DFT results

formula; symmetry; case; theory; remark; γ_surf [J/m^2]
rhombohedral ScMoO2(10-10); R-3m, rhombohedral; t_film = 4.4 Å; HSE06 hybrid DFT; doubtful: it includes the strain energy of another functional's geometry; 1.0
monoclinic MgGaAs(100); C2, monoclinic; t_film = 3.7 Å; r2SCAN meta-GGA; -; 0.5
tetragonal Rh5Cu(101); P4/mmm, tetragonal; t_film = 10.4 Å; PET-OMAD-S (machine-learned potential); -; 2.4
tetragonal Sc2BiO(001); P4/nmm, tetragonal; t_film = 8.3 Å; HSEsol; doubtful: it includes the strain energy of another functional's geometry; 0.6
triclinic MnIr2Ni6(001); P-1, triclinic; t_film = 10.8 Å; PET-OMat-S (machine-learned potential); not the ground state; 2.4
rhombohedral CoNi2Zn(10-10); R-3m, rhombohedral; t_film = 4.3 Å; SevenNet-l3i5 (machine-learned potential); -; 1.6
Sc3Zn4Si2; P-62m; (10-10) surface, 22.2 Å film; HSE06 hybrid DFT; doubtful: it includes the strain energy of another functional's geometry; 1.6
Cu3Nb2O8; P-1; (001) surface, 5.8 Å film; GGA-PBEsol; "not the ground state; doubtful"; 0.6
cubic VMo(110); Fd-3m, cubic; t_film = 12.9 Å; r2SCAN+D3(BJ)-ATM; -; 3.2
trigonal IrCo3Ni2(11-20); P3m1, trigonal; t_film = 6.4 Å; PET-OMat-S (machine-learned potential); -; 2.4
tetragonal CuHfP2(100); P4/nmm, tetragonal; t_film = 10.6 Å; HSE06 hybrid DFT; doubtful: it includes the strain energy of another functional's geometry; 1.5
monoclinic WTaAs3(100); C2/m, monoclinic; t_film = 16.6 Å; GGA-PBEsol; -; 0.8
Fe2Ni5; C2/m; (100) surface, 5.0 Å film; r2SCAN meta-GGA; doubtful: it includes the strain energy of another functional's geometry; 2.4
hexagonal Ca2AgAuAs2(11-20); P-6m2, hexagonal; t_film = 4.4 Å; DFT-LDA; doubtful: it includes the strain energy of another functional's geometry; 1.1
Zr4TiN5; I4/m; (110) surface, 10.0 Å film; GGA-PBEsol; -; 2.4
Ca2Pd3Sb2; C2/m; (100) surface, 5.0 Å film; MS-PBEl; doubtful: it includes the strain energy of another functional's geometry; 0.7
K2Na2ThO4; C2/m; (001) surface, 21.3 Å film; r2SCAN+D3(BJ)-ATM; -; 0.4
trigonal CsPbBiCl6(11-20); P312, trigonal; t_film = 14.6 Å; HSE06 hybrid DFT; -; 0.1
tetragonal HfTaC2(001); P4/nmm, tetragonal; t_film = 9.0 Å; r2SCAN+SOC; doubtful: it includes the strain energy of another functional's geometry; 1.8
rhombohedral Mg4AuZn3(10-10); R-3m, rhombohedral; t_film = 4.0 Å; HSE03; doubtful: it includes the strain energy of another functional's geometry; 0.9
Ta2IrAl3; P63/mmc; (10-10) surface, 13.3 Å film; GGA-PBEsol; -; 2.1
PdNiSb; F-43m; (110) surface, 8.3 Å film; TM; doubtful: it includes the strain energy of another functional's geometry; 1.4
monoclinic ordered W0.5Mo0.5Si0.5Ge1.5(010); Cm, monoclinic; t_film = 4.9 Å; HSE06 hybrid DFT; doubtful: it includes the strain energy of another functional's geometry; 2.2
Ir2PdGa3; P4/mmm; (110) surface, 10.3 Å film; WC; doubtful: it includes the strain energy of another functional's geometry; 1.6